Calculated properties

r2SCAN+SOC gives Zr2TaGe2 in P4/mbm, No. 127 (remark: doubtful: it includes the strain energy of another functional's geometry) a ΔHf of -0.79 eV atom⁻¹.